Crystal, Space group, System, Theory, Remark, Result
H-covered Si(111), -, "neutral N atom on Si's site, 1.15 nm² cell", RPBE//r2SCAN+rVV10, r2SCAN+rVV10 missed its lab check; includes a rearrangement of the surface, "energy of the substituent in the top layer relative to layer 8 (negative if favourable) -1.01 eV; layer-8-to-layer-2 segregation energy, negative if favored -0.58 eV; layer-8-to-layer-3 segregation energy, negative if favored -0.35 eV; energy change on moving the substituent from the eighth atomic layer to the fourth (negative if favourable) -0.13 eV"
thermal ALD cycle Ru(chd)(CO)3 / purge / O2 / purge for Ru on Ru(10-11), -, "doses: 10 Pa for 2 s then 100 Pa for 10 s, with 5 s purges, chd: 1,3-cyclohexadiene", a mean-field microkinetic model on r2SCAN+rVV10//rev-vdW-DF2 (worse than guessing on published processes), "this model missed its lab check; the precursor already loosens a ligand as it lands; the model has no sink for the precursor's carbon, so any that stays limits growth; no sign that the precursor is stable; saturation is unsure, as dense layers rebuild the surface", "upper bound of the ALD temperature window, 50–400 °C scan 100 °C"
the aqueous cleavage of the Ga-N bond of Ga(OH)2(H2O)-NHGa(OH)2(H2O) (a cluster model of GaN) by HF with H3O⁺, -, "3 further explicit waters, etchant at 1 mol/L, its parts already together, a path on which the metal first binds the new group", ωB97M-V/C-PCM//B3LYP-D4, "this method missed its lab check; rough, as its top isn't a saddle; the metal has fewer neighbors than in many solids, so may react far more easily than its film; the metal may hold too few waters; ωB97M-V's barriers on metals are below measured ones; forms with a further bridge, which can be much lower, were left out", "Δ‡G at 25 °C (greatest increase from the reactants or any preceding local minimum) 63.9 kJ mol⁻¹; log₁₀(k_TST/s⁻¹) per bond (25 °C, [preassociated etchant] = 1 M) 1.6"
tausonite (strontium titanium oxide), -, Nb incorporated on the Sr sublattice, r2SCAN with HSE06 band edges, less sure for a partly filled d or f shell; the host's gap is unsure, ε(3+/2+) − Ev 2.93 eV; Ec − ε(3+/2+) 0.40 eV
baddeleyite-type hafnium dioxide, -, "pair made of Y incorporated on the Hf sublattice and W incorporated on the Hf sublattice, most stable configuration of each charge state", DD-r2SCAN, not checked against measurements, ε(0/-) − Ev 4.05 eV; pressure coefficient of ε(0/-1) − EV 21 meV/GPa; linear pressure coefficient of E_CBM − ε(0/-1) -14 meV/GPa
"O-substituted AlAs (F-43m, As-site dopant fraction 6.25%, dopant concentration 1.4×10²¹ cm⁻³)", -, "neutral impurities periodically arranged on sites of 3m symmetry, undoped crystal's r2SCAN cell dimensions, no spin-orbit interaction", DFT (r2SCAN), not checked against measurements, calculated VBM-referenced mean energy of the in-gap impurity band (IB) for minority spin 1.83 eV; calculated lower edge of the minority-spin impurity band in the gap relative to the VBM 1.20 eV; calculated in-gap impurity band (IB) upper edge for minority spin (VBM = 0) 1.98 eV; band filling of the minority-spin impurity states in the gap 0.0 %; O contribution to the minority-spin impurity band in the band gap 12 %; degree of localisation of the minority-spin in-gap impurity band on the atoms neighbouring O 32 %
wurtzite aluminum nitride, "P6_3mc, no. 186", "pair made of a N vacancy defect and Si incorporated on the Al sublattice, charge -3, spin 1/2, about Cs symmetry, nucleus: N with 4 Al at 1.88 to 1.93 Å, 3.8 Å from the atom with the most spin, mean of 2 alike", DD-PBE0 on HSE06 geometries, -, isotropic ¹⁴N hfcc 11.1 MHz; ¹⁴N anisotropic hyperfine constant b (A∥ = a + 2b) 1.57 MHz; quadrupolar coupling constant CQ for nitrogen-14 0.07 MHz; N↑ − N↓ in the atom's Voronoi cell 0.034 electrons
Mg ad-cluster of 2 atoms on Pt(111), -, "lowest-energy structure found, unreacted with the surface", DFT-PBEsol, the same calculation in r2SCAN+rVV10 missed its lab check, "average adatom–adatom binding energy per atom of the cluster, isolated-adatom reference (positive = attractive) -0.13 eV; detachment energy of one atom to an isolated adatom -0.26 eV; formation energy per atom relative to the bulk metal -1.41 eV; mean adsorption energy per atom relative to free atoms (positive = exothermic) 3.13 eV"